{"formula": "Ga4AlP5", "sg": "I-4", "xc": "GGA-PBE", "aggregate shear-wave velocity VS [km s⁻¹]": 3.705, "Debye temperature (elastic) [K]": 444.1}